Computed values

r2SCAN gives LaNi<sub>3</sub>Cu<sub>2</sub> in No. 191 (-2.4% equibiaxial strain in (0001)) a calculated band gap of 0.00 eV. Experimentally, unstrained LaNi3Cu2 (Haucke compound, P6/mmm) has a band gap of 0 eV (a metal, no gap).
HISS gives CuAt in No. 216 a calculated band gap of 1.79 eV.
LDA gives Y3Sc2GaN6 in P3m1 a calculated band gap of 0.20 eV.
rVV10 predicts that MgZn<sub>5</sub>S<sub>4</sub>Te<sub>2</sub> in No. 156 (remark: doubtful: the gap is so narrow that the bands may be crossed or inverted) has a calculated band gap of 0.09 eV.